1. reaction HCOOH* → HCO* + OH* on Ru(0001) precovered with 1.3 PhEt per nm², 1.59 nm² cell, PhEt: ethylbenzene: RPBE//rev-vdW-DF2 (remark: the clean surface's cell may differ in width) TS energy shift, covered minus clean surface, gas-referenced 0.09 eV
2. the reaction MoOCl4* → MoOCl3* + Cl* on Mo(110) precovered with 14.3 Zn per nm², 1.12 nm² cell: optB88-vdW//rev-vdW-DF2 (remark: the same calculation in rev-vdW-DF2 missed its lab check on clean surfaces' barriers; DFT didn't follow the whole path; it binds differently on the clean surface; the clean surface's value is doubtful) TS energy shift, covered minus clean surface, gas-referenced 3.79 eV